Simulation summary

formula	space group	case	theory	remark	result
Ta	Im-3m	substitutional Ge on the Ta site at the 1/2⟨111⟩ screw dislocation, dislocation with b = 1/2⟨111⟩ lying along ⟨111⟩, defect–image distance 8.5 Å along the line	GGA-PBEsol	-	nearest-neighbor distance of Ge in the bulk 2.83 angstrom; Löwdin partial charge of Ge in bulk material -0.45 e
Ge_i in amorphous Si3N4	-	charge state +2, ground-state site in each structural model, averaged over models	r²SCAN	this method missed its lab check; a learned potential made the glass; the guest binds to a flaw of the glass in some cells	nearest-neighbor distance of Ge 1.90 angstrom
Mo	Im-3m	substitutional Ge on the Mo site at the 1/2⟨111⟩ edge dislocation, b = 1/2⟨111⟩, line direction ⟨112⟩, slip plane (110), defect spacing of 7.7 Å along the line	GGA-PBEsol	-	dNN(Ge) at the dislocation core 2.47 angstrom; net charge of Ge at the dislocation core from Löwdin population analysis -0.47 e; lowest-energy site to core center distance 0.7 angstrom; excess Voronoi volume of its most stable site in the clean dislocation core -3.3 %
Si	Fd-3m	Si-site Ge impurity at the 30-degree Shockley partial dislocation, Burgers vector 1/6⟨112⟩, line along ⟨110⟩, glide plane (111), core structure: glide set, with its core atoms paired along the line, one defect per 15.4 Å of line	r²SCAN	-	dNN(Ge) at the dislocation core, q = 0 2.37 angstrom; Löwdin atomic charge of Ge at the dislocation core (defect charge state 0) -0.08 e; core-centre distance of the minimum-energy site, charge 0 3.3 angstrom; excess Voronoi volume of its most stable site in the clean dislocation core, for charge state 0 3.7 %
InP	F-43m	substitutional Ge on the P site at the P-core 30° Shockley partial, Burgers vector 1/6⟨112⟩, line along ⟨110⟩, glide plane (111), core structure: glide set, with its core atoms paired along the line, one defect per 16.7 Å of line	r²SCAN	-	dNN(Ge) at the dislocation core, q = -1 2.41 angstrom; Löwdin atomic charge of Ge at the dislocation core (defect charge state -1) -0.20 e; core-centre distance of the minimum-energy site, charge -1 0.6 angstrom; excess Voronoi volume of its most stable site in the clean dislocation core, for charge state -1 -3.5 %
Ru	P6_3/mmc	Ge at an Ru lattice site, (0001)⟨11-20⟩ edge dislocation,, b = 1/3⟨11-20⟩, line direction ⟨1-100⟩, slip plane (0001), one defect per 9.3 Å of dislocation line	GGA-PBEsol	-	nearest-neighbor distance of Ge in the bulk 2.65 angstrom; Löwdin partial charge of Ge in bulk material -0.40 e
Ni	Fm-3m	substitutional Ge on the Ni site at the 1/2⟨110⟩ edge dislocation, b = 1/2⟨110⟩, line direction ⟨112⟩, slip plane (111), defect spacing of 8.7 Å along the line	RPBE	-	nearest-neighbor distance of Ge in the bulk 2.53 angstrom; Löwdin partial charge of Ge in bulk material -0.77 e; Hirshfeld moment on the Ge atom in the bulk crystal 0.04 μB
Ir	Fm-3m	Ge_Ir at the 60° 1/2⟨110⟩ dislocation, b = 1/2⟨110⟩, line direction ⟨110⟩, slip plane (111), defect spacing of 8.1 Å along the line	GGA-PBEsol	-	nearest-neighbor distance of Ge in the bulk 2.69 angstrom; Löwdin partial charge of Ge in bulk material -0.37 e